Q: What does PBEsol+DMFT give for TiIrSi (Pnma)?
A: The max. long-lived d moment (PM state) is 0.173 μ_B and the largest equal-time local magnetic moment of any d shell is 1.605 μ_B.